DFT results

According to HSE06 hybrid DFT, interstitial W in CuAu-ordered GaAlAs2 (space group P-4m2) (an ordered alloy) has a distance from the W atom to its nearest neighbour, Ga (charge +3) of 2.69 Å, a distance from the W atom to its nearest neighbour, Ga (charge +2) of 2.62 Å, a distance from the W atom to its nearest neighbour, Ga (charge +1) of 2.57 Å and a distance from the W atom to its nearest neighbour, Ga (charge 0) of 2.53 Å.